First-principles data

the dissociation of adsorbed HCN into adsorbed CH and N on Ru(101̄1) was studied in harmonic transition-state theory on RPBE//rev-vdW-DF2, where its log10 of the rate constant of the forward reaction in s⁻¹ at 200 °C equals 4.4, its log10 of the rate constant of the forward reaction in s⁻¹ at 300 °C equals 6.0, its log10 of the rate constant of the forward reaction in s⁻¹ at 400 °C equals 7.1, its log10 of the reverse rate constant in s⁻¹ at 300 °C, per site at unit coverages equals -4.2 and its log10 of the reactive sticking probability at 300 °C equals 0.0.
Within harmonic transition-state theory on optB88-vdW//rev-vdW-DF2, the dissociation of adsorbed CH₂CHCC into adsorbed CHCHCC and H on Mo(321) (remark: the same calculation in rev-vdW-DF2 missed its lab check on barriers) is found to have a log10 of the rate constant of the forward reaction in s⁻¹ at 200 °C of 8.1, a log10 of the rate constant of the forward reaction in s⁻¹ at 300 °C of 9.0, a log10 of the rate constant of the forward reaction in s⁻¹ at 400 °C of 9.6 and a log10 of the reverse rate constant in s⁻¹ at 300 °C, per site at unit coverages of 4.6.